Computed values

## amorphous SiO2 with 4.1 OH per nm², reaction O-H* + AlMe3 → O-AlMe2* + CH4 (AlMe3 = trimethylaluminium) at a full inhibitor layer of bis(dimethylamino)dimethylsilane (bound by SiMe2(NMe2)2 + H* → SiC4H12N* + C2H7N; 2.1 per nm²), 1.45 nm² cell, gas at 10 Pa
transition-state theory on ωB97M-V//r2SCAN+rVV10 results
remark: not checked against measurements; one patch of a glass that a learned potential made; the slab has a lower form; with estimated vibrations
base-10 logarithm of the per-site net rate in s⁻¹ at 150 °C, assuming no competing reactions: -2.5
base-10 logarithm of the per-site net rate in s⁻¹ at 250 °C, assuming no competing reactions: -1.7
base-10 logarithm of the per-site net rate in s⁻¹ at 350 °C, assuming no competing reactions: -1.7